First-principles data

r2SCAN+rVV10 predicts that Rh(111) on BiOCl(001) (matlockite structure) (remark: this method failed a lab check: a work of adhesion's change between two substrates) has a work of separation of 0.640 J/m², a work of adhesion (at most twice the metal's surface energy) of 0.638 J/m² and a contact angle of 140 degrees. r2SCAN+rVV10 gives rhombohedral Bi2GeTe4(0001) grown on monoclinic BiVO4(010) a work of separation of 0.314 J/m², a shortest distance across of 3.13 Å and an interface dipole of -0.352 eV. r2SCAN+rVV10 predicts that tetragonal CaMoO4(101) grown on hexagonal GaN(10-10) has a work of separation of 0.948 J/m², a shortest distance across of 1.94 Å and an interface dipole of -1.52 eV. r2SCAN+rVV10 gives TiN(001) on a LaScO3(001) (orthorhombic perovskite type) substrate (remark: this method failed a lab check: a work of adhesion's change between two substrates) a work of separation of 1.14 J/m², a work of adhesion (at most twice the metal's surface energy) of 1.14 J/m² and a contact angle of 111 degrees. r2SCAN+rVV10 predicts that cubic TiC(100) grown on tetragonal SrNb4O6(001) has a work of separation of 2.50 J/m², a shortest distance across of 2.19 Å and a contact potential of 1.57 eV. r2SCAN+rVV10 predicts that cubic YNiSb(110) grown on tetragonal HfSiO4(101) has a work of separation of 1.56 J/m², a shortest distance across of 2.34 Å and an interface dipole of 1.06 eV. r2SCAN+rVV10 gives monoclinic TaTe2(20-1) grown on hexagonal Hf(0001) a work of separation of 1.83 J/m², a shortest distance across of 2.82 Å and a contact potential of 0.342 eV. r2SCAN+rVV10 gives Fd-3m ScNi2(100) on Pm-3m MgPd(100) a work of separation of 3.64 J/m², a shortest distance across of 2.48 Å and a contact potential of -1.23 eV. r2SCAN+rVV10 gives Fm-3m Rb2S(111) on Fd-3m Ge(111), fit 3 a work of separation of 0.323 J/m², a shortest distance across of 3.55 Å and an interface dipole of -2.13 eV. r2SCAN+rVV10 gives R-3m KDyS2(0001) on P-62m CaAgP(10-10) a work of separation of 0.985 J/m², a shortest distance across of 2.90 Å and an interface dipole of -2.27 eV. r2SCAN+rVV10 predicts that Pd(001) on an In2O3(0001) (corundum structure) substrate (remark: this method failed a lab check: a work of adhesion's change between two substrates) has a work of separation of 1.58 J/m², a work of adhesion (at most twice the metal's surface energy) of 1.58 J/m² and a contact angle of 104 degrees. r2SCAN+rVV10 predicts that rhombohedral Bi3Se4(0001) grown on cubic LuMg(110) has a work of separation of 2.85 J/m², a shortest distance across of 2.49 Å and a contact potential of 0.601 eV. r2SCAN+rVV10 predicts that monoclinic ScAl3N4(010) [wurtzite (11-20)] grown on orthorhombic GeS(001) has a work of separation of 0.806 J/m², a shortest distance across of 1.93 Å and an interface dipole of -0.737 eV. r2SCAN+rVV10 gives Pm-3m ThRh3(100) on Im-3m Cr(100) a work of separation of 5.41 J/m², a shortest distance across of 2.57 Å and a contact potential of 0.953 eV. r2SCAN+rVV10 gives cubic HoMg(110) grown on cubic TiW(110) [bcc (110)] a work of separation of 3.07 J/m², a shortest distance across of 2.94 Å and a contact potential of -0.805 eV. r2SCAN+rVV10 gives cubic Ta(100) grown on orthorhombic Ni2Si(001), coincidence cell 4 a work of separation of 4.64 J/m², a shortest distance across of 2.36 Å and a contact potential of -0.621 eV. r2SCAN+rVV10 predicts that Mo(110) on a Hf-terminated SrHfO3(101) (orthorhombic perovskite type) substrate (remark: this method failed a lab check: a work of adhesion's change between two substrates) has a work of separation of 1.80 J/m², a work of adhesion (at most twice the metal's surface energy) of 1.80 J/m² and a contact angle of 118 degrees. r2SCAN+rVV10 predicts that SiC(100) (F-43m) grown on cubic Ca3SnO(100) has a work of separation of 2.47 J/m², a shortest distance across of 1.60 Å and an interface dipole of 3.43 eV. r2SCAN+rVV10 predicts that tetragonal Rb2CaH4(001) grown on orthorhombic Sr2Sn(001) has a work of separation of 0.435 J/m², a shortest distance across of 2.49 Å and an interface dipole of -1.24 eV. r2SCAN+rVV10 predicts that rhombohedral KYS2(10-14) grown on SiC(110) (F-43m) has a work of separation of 1.33 J/m², a shortest distance across of 2.30 Å and an interface dipole of -2.05 eV. r2SCAN+rVV10 gives cubic Fe(110) grown on cubic Mg2Sn(111) (remark: this method failed a lab check: work of separation) a work of separation of 2.02 J/m². r2SCAN+rVV10 gives cubic Na(110) grown on monoclinic Pt3Si(110) a work of separation of 1.81 J/m², a shortest distance across of 2.78 Å and a contact potential of -2.62 eV. r2SCAN+rVV10 predicts that cubic Au(110) grown on cubic Rb2PbCl6(110) (remark: this method failed a lab check: work of separation) has a work of separation of 1.05 J/m². r2SCAN+rVV10 predicts that cubic Sc4C3(110) grown on cubic BaSnO3(110) has a work of separation of 3.12 J/m², a shortest distance across of 1.41 Å and an interface dipole of -0.649 eV.